Computed values

Q: What does HSE06 hybrid DFT give for a (11-20) slab of FeRaLiF6 [P312, trigonal] (slab thickness = 8.0 Å)?
A: The E_vac − E_VBM is 8.59 eV.

Task: estimate the TASK result for a 2D slab of ordered PtS1.25Te0.75 [Pm, monoclinic] (1L) (remark: doubtful).
Answer: E_vac − E_VBM 4.97 eV

Q: What does r2SCAN meta-GGA give for a (110) slab of CaCsBr3 [Cmcm, orthorhombic] (slab thickness = 12.4 Å)?
A: The E_vac − E_VBM is 6.56 eV.

Q: What does r2SCAN+D3(BJ) give for the point defect Ge_Si in a sheet of ScSiSe3 (1 of 8 replaced)?
A: The E_vac − E_VBM is 6.46 eV.

Task: estimate the HISS result for the point defect As_Se (site 1 of 2) in a sheet of In2SSe2 (1 of 8 replaced) (remark: doubtful).
Answer: E_vac − E_VBM 6.43 eV

Task: estimate the optPBE-vdW result for a 2D slab of SnTeS4 [P2/m, monoclinic] (thickness of 4 layers).
Answer: E_vac − E_VBM 6.10 eV

Task: estimate the HSE06 hybrid DFT result for a 2D slab of SrGe2I6.
Answer: E_vac − E_VBM 6.51 eV

Task: estimate the TASK result for the (010) surface of Al2BiSbO8 [Cmmm] (9.8 Å film).
Answer: E_vac − E_VBM 7.88 eV

Q: What does HISS+SOC give for a sheet of HfZrS4 [C2/c] (2 layers)?
A: The E_vac − E_VBM is 7.39 eV.

Q: What does HSE06 hybrid DFT give for a (001) slab of SnZrO4 [C2/c, monoclinic] (slab thickness = 5.7 Å)?
A: The E_vac − E_VBM is 6.56 eV.

Task: estimate the DFT-LDA result for a (010) slab of InBi3S6 [P2_1/m, monoclinic] (slab thickness = 4.0 Å).
Answer: E_vac − E_VBM 5.60 eV

Q: What does r2SCAN meta-GGA give for a (100) slab of ScSeS [P2_1, monoclinic] (slab thickness = 7.4 Å) (remark: doubtful: the cells may differ in a second way, such as a distortion that only some of them made, so their differences needn't come from the stated change)?
A: The E_vac − E_VBM is 5.12 eV.

Q: What does r2SCAN meta-GGA give for the (11-20) surface of MgZn2N2 [P-3m1] (6.6 Å film)?
A: The E_vac − E_VBM is 4.55 eV.

Q: What does HSE06 hybrid DFT give for a (100) slab of Ni2CaO5 [Pmmn, orthorhombic] (slab thickness = 5.4 Å)?
A: The E_vac − E_VBM is 5.74 eV.

Task: estimate the SG4 result for a (010) slab of Pb3SeTe2 [Pmmn, orthorhombic] (slab thickness = 6.4 Å).
Answer: E_vac − E_VBM 4.38 eV

Task: estimate the HSE06 hybrid DFT result for a (100) slab of SnAgBaNaSe4 [I-4, tetragonal] (slab thickness = 11.1 Å).
Answer: E_vac − E_VBM 6.18 eV

Q: What does HISS give for a 2D slab of Ga2Mg2S5 [P-3m1, trigonal] (thickness of 2 layers)?
A: The E_vac − E_VBM is 6.48 eV.

Task: estimate the r2SCAN meta-GGA result for a (11-20) slab of AlGaInAs3 [P3m1, trigonal] (slab thickness = 4.1 Å).
Answer: E_vac − E_VBM 5.59 eV

Task: estimate the r2SCAN meta-GGA result for a (10-10) slab of Mg2CaS3 [P-3m1, trigonal] (slab thickness = 9.8 Å).
Answer: E_vac − E_VBM 4.46 eV

Task: estimate the r2SCAN meta-GGA result for a (010) slab of ZrCu2Rb2S4 [C2/m, monoclinic] (slab thickness = 7.6 Å).
Answer: E_vac − E_VBM 4.18 eV

Task: estimate the HISS result for a (110) slab of MgCa2PAs [Cmc2_1, orthorhombic] (slab thickness = 12.2 Å).
Answer: E_vac − E_VBM 3.57 eV

Q: What does HSE06 hybrid DFT give for a (11-20) slab of Rb3OI [P6_3/mmc, hexagonal] (slab thickness = 15.4 Å)?
A: The E_vac − E_VBM is 2.52 eV.

Q: What does r2SCAN meta-GGA give for a (110) slab of orthorhombic TaLaO4 (slab thickness = 11.4 Å)?
A: The E_vac − E_VBM is 5.92 eV.

Task: estimate the MS2 result for a (100) slab of CsBr2 [I4/mmm, tetragonal] (slab thickness = 12.2 Å).
Answer: E_vac − E_VBM 5.32 eV

Q: What does BEEF-vdW give for a (11-20) slab of ordered AlP0.5As0.25Sb0.25 [P3m1, trigonal] (slab thickness = 8.0 Å)?
A: The E_vac − E_VBM is 5.42 eV.

Q: What does DFT (PBEsol) give for a (110) slab of BC8 Si (H-capped slab of thickness 7.0 Å)?
A: The E_vac − E_VBM is 4.66 eV.

Q: What does DFT-LDA give for a (110) slab of Si2CGe [Fmm2, orthorhombic] (slab thickness = 9.7 Å)?
A: The E_vac − E_VBM is 5.00 eV.

Task: estimate the DFT (PBEsol) result for a (010) slab of GaAuSe2 [Pna2_1, orthorhombic] (slab thickness = 12.8 Å).
Answer: E_vac − E_VBM 5.25 eV

Q: What does DFT (PBEsol) give for a (110) slab of CdSrRaSb2 [Cmc2_1, orthorhombic] (slab thickness = 9.4 Å)?
A: The E_vac − E_VBM is 3.03 eV.

Task: estimate the r2SCAN meta-GGA result for a (010) slab of NiLi2O3 [C2/m, monoclinic] (slab thickness = 8.4 Å) (remark: doubtful).
Answer: E_vac − E_VBM 5.93 eV

Task: estimate the PBEsol+D3(BJ) result for a slab cut parallel to the (100) plane of CdK2GeSe4 (approximately 8 Å thick, indexed in the ordered unit cell, with S on the outermost Se sites).
Answer: E_vac − E_VBM 5.41 eV

Q: What does r2SCAN meta-GGA give for the (110) surface of Fr5Br2I3 [C2/m] (10.1 Å film)?
A: The E_vac − E_VBM is 5.28 eV.